Calculated properties

| Crystal | Method | Distance to the closest Hf atom at the transition state for the easiest surface hop [Å] | h_TS of the easiest hop (zero at the clean surface's outermost atom) [Å] | abs(m_s) of the adatom from Hirshfeld partitioning, saddle point of the lowest-barrier hop [μ_B] |
|---|---|---|---|---|
| Si monomer on Hf(0001) | PBEsol | 2.56 | 1.73 | 0.00 |